DFT results

Pm-3m KMgF3(110) on Amm2 BaTiO3(010), fit 2; r2SCAN+rVV10 with HSE06 band edges; valence band offset (KMgF3 relative to BaTiO3) -3.15 eV; conduction band offset (KMgF3 relative to BaTiO3) 3.14 eV
Er4Ir7Ga6 (Im-3m); r²SCAN; bulk modulus 165 GPa
alpha-DyAl3; r²SCAN; mean atomic volume 19.1 Å3/atom
ThGe (100) (Fm-3m)/TaN (100) (Fm-3m); r2SCAN+rVV10; ideal work of separation (W_sep) 2.12 J/m2; shortest film–substrate distance 2.46 Å; junction contact potential 0.801 eV